DFT results

Q: What does HSE06@PBE give for α-alumina (under an applied pressure of 2 GPa)?
A: The calculated lowest direct bandgap is 8.084 eV.
In the lab, Al2O3 (α, R-3c) at ambient pressure shows a band gap of 8.7 eV (single crystal).

Q: What does GGA-PBEsol give for Ni$_{2}$Pd [P6$_{3}$/mmc] (under an applied pressure of 2.5 GPa)?
A: The net magnetization is 0.5 μ_B/atom.

Q: What does GGA-PBE give for BiSn [R-3m]?
A: The V/N is 30 Å³/atom.

Q: What does GGA-PBE give for NbTa$_{5}$C$_{3}$N$_{3}$ [Imm2]?
A: The density of states within about 0.4 eV of the Fermi energy is 0.321 states/eV per atom.

Q: What does GGA-PBEsol give for GaPdLiF$_{6}$ [P-31c] ((0001)-plane biaxial strain: +2%, cell clamped out of plane)?
A: The density of states within about 0.4 eV of the Fermi energy is 0.558 states/eV per atom, the strain energy per atom is 3.912 meV atom⁻¹ and the avg. in-plane stress (+ = tension) is 3.469 GPa.

Q: What does GGA-PBE give for Sb$_{4}$GaAlAs$_{6}$ [P3m1] (remark: doubtful: it includes the strain energy of another functional's geometry)?
A: The formation energy from the elements is 0.0 eV atom⁻¹.

Task: estimate the r2SCAN+rVV10 result for WPtS$_{2}$Te$_{2}$ [P3m1].
Answer: calculated E$_{gap}$ 0.0 eV

Q: What does GGA-PBE give for WNbO$_{4}$ [Cmmm] (biaxially strained by +1.2% in the (001) plane)?
A: The longest center-to-vertex distance in the W coordination polyhedron is 2.060 Å and the (001) out-of-plane strain is -0.865 %.